First-principles data

Cs2 Hf1 O3 in Pnma by r²SCAN+rVV10 → ΔEf -2.62 eV atom⁻¹
Au1 In1 Se2 in R-3m by DFT-r2SCAN → ΔEf -0.42 eV atom⁻¹
B1 Pd6 Zn2 in Fm-3m by DFT-r2SCAN → ΔEf -0.41 eV atom⁻¹
Bi2 Mg1 O4 in R-3m by r²SCAN+rVV10 → ΔEf -1.45 eV atom⁻¹
Ba3 Br1 O6 Ti2 in P4/nmm by r²SCAN+rVV10 → ΔEf -3.23 eV atom⁻¹
Ag1 In3 Mn3 Pd1 Rh4 in P21 by DFT-r2SCAN → ΔEf -0.45 eV atom⁻¹
Be6 Na1 O36 Sc4 Si12 in P6/m by DFT-r2SCAN → ΔEf -3.12 eV atom⁻¹
Al1 Ba6 In5 K6 P12 in P2/c by r²SCAN+rVV10 → ΔEf -0.83 eV atom⁻¹
As4 Ta8 W7 in I4/mmm by DFT-r2SCAN → ΔEf -0.25 eV atom⁻¹
NaLiPt4Al8 in P-3m1 by DFT-r2SCAN → ΔEf -0.87 eV atom⁻¹
orthorhombic MnNiSi by DFT-r2SCAN → ΔEf -0.53 eV atom⁻¹
Se2 Sr1 Te1 in P-421m by r²SCAN+rVV10 → ΔEf -1.16 eV atom⁻¹